{"compound": "TiN(111)–orthorhombic Hf0.5Zr0.5O2–TiN(111) sandwich structure with its oxygen content raised by 5.6 atoms/nm²", "system": "Zr atom (bonded to 6 O at 1.99 to 2.35 Å; 2.9 Å into the orthorhombic Hf0.5Zr0.5O2 from the electrode's outer plane that the polarization points away from) in a stack", "method": "LAK ΔSCF on r2SCAN geometries", "remark": "atoms' shifts narrowly missed their lab check; one small model of the interface; the oxide has a head-to-head domain wall; a final state screened by an electron from the metal, up to 1 eV under the poorly screened one; the oxide's binding energies are probably too high", "offset of the solid's Fermi-referenced Zr 3d binding energy from the vacuum-referenced Zr 3d ionization energy of gaseous ZrF4 [eV]": -8.88}